First-principles data

[PBE] SnSi7C8 (P3m1): E_f = -0.06 eV/atom
[SevenNet-l3i5 (machine-learned potential)] Sn2GeSiO8 (P3): E_f = -1.73 eV/atom